First-principles data

r2SCAN+rVV10 run on B_Ga complexed with Sc_Ga at the (213̄0) wall between 180° domains in wurtzite-structured GaN, stepped IDB* (a kink each 2½ cells), propagating through movement of those kinks, net defect charge 0, defect coordinates (0.333, 0.667, 0) and (-0.667, -0.333, 0) referred to the cell of the nonpolar parent phase, one defect in each 87 Å² of wall (remark: not checked against measurements) finished: maximum cumulative energy rise as the domain wall passes the defect, easier direction = 1.468 eV, overall migration barrier of the domain wall past the defect in the harder direction = 1.468 eV, clean-wall barrier for an equal wall area = 1.138 eV